[r2SCAN] O6 Sb2 W1 (Aea2): electrons per atom (filled shells, O 2p) = 4.9, band centre from the valence band top (filled shells, O 2p) = -3.27 eV
[r2SCAN] Mo2 Ta1 Ti2 (R-3m): magnetisation = 0.035 T, spin polarisation at Fermi level = -3 %
[r2SCAN+U] Mg2 O6 Ta1 V1 (R3): sizes of spin moments (with spin-orbit coupling, V) = 1.52 μB
[r2SCAN+rVV10] Ba3MgGa (Cmcm): resistivity times mean free path along worst axis = 158 ×10⁻¹⁶ Ω m²
[r2SCAN+rVV10] C15H15ClO6 (P21): mean electron effective mass = 10.00 m_e
[r2SCAN+rVV10] Cs3 I1 S1 (Pnma): volume = 47.8 Å³/atom
[r2SCAN] HfZrSb (Pnma): interband ε2 (0.5 eV) = 54, interband ε2 (0.75 eV) = 41, interband ε2 (1 eV) = 26, interband ε2 (1.25 eV) = 26, interband ε2 (1.5 eV) = 24, interband ε2 (2 eV) = 18
[r2SCAN] Ga1 In1 Pd1 (Pnma): field gradient Vzz (Pd) = -4.69 ×10²¹ V/m², field gradient's asymmetry (Pd) = 0.55, quadrupole coupling size (Pd) = 74.9 MHz, highest NQR line (Pd) = 21.3 MHz, field gradient Vzz (In) = 4.43 ×10²¹ V/m², field gradient's asymmetry (In) = 0.72
[r2SCAN] S5 Y6 (C2/m): states at the Fermi level = 0.43 per eV per atom
[r2SCAN+rVV10] C15H15NO6S (P-1): mean Bader basin volume (C) = 9.4 Å³, mean Bader basin volume (H) = 6.2 Å³, mean Bader basin volume (O) = 16.7 Å³, mean Bader basin volume (N) = 13.4 Å³, mean Bader basin volume (S) = 5.9 Å³
[r2SCAN+rVV10] C19H17ClO (P21): energy above hull = 232 meV/atom, cohesive energy = 5.02 eV/atom, density = 1.34 g/cm³
[r2SCAN] Nb1 Si1 Zr1 (I4/mmm): states at the Fermi level per eV per atom of its element (Zr 4d) = 0.49, states at the Fermi level per eV per atom of its element (Nb 4d) = 0.60, states at the Fermi level per eV per atom of its element (Si 3p) = 0.13
[r2SCAN] La3 Ni1 Si3 (C2/m): electrons per atom (filled shells, La 5d) = 2.3, band centre from the Fermi level (filled shells, La 5d) = -2.12 eV, electrons per atom (filled shells, La 4f) = 0.2, band centre from the Fermi level (filled shells, La 4f) = -1.61 eV, electrons per atom (filled shells, Ni 3d) = 8.8, band centre from the Fermi level (filled shells, Ni 3d) = -2.05 eV
[r2SCAN] ordered Mg0.5Cd0.5PuO4 (Cmmm): net magnetic moment = 0.00 μB/atom
[r2SCAN] Ir1 Nb2 Ta1 (Ama2): formation energy = -0.51 eV/atom
[r2SCAN] RaTa6O16 (Amm2): mean Bader charge (Ra) = 1.67 e, mean Bader charge (Ta) = 3.07 e, mean Bader charge (O) = -1.26 e